Computed values

formula & case & method & remark & C_Q(⁷¹Ga) [MHz] \\
\hline
amorphous In-Ga oxide (In:Ga = 1:5) & Ga atom (bonded to 4 O; to 5 O without the defect; 2.22 Å from the defect) at an O vacancy holding one H (charge +1; as H on metal; the missing O was bonded to 3 Ga; nearest metals Ga at 1.9 Å, Ga at 2.2 Å, Ga at 2.5 Å, Ga at 3.4 Å and Ga at 3.4 Å) & LAK on r2SCAN geometries & such values missed their lab check; a learned potential made the glass; includes a lasting rearrangement of the glass & -23.1 \\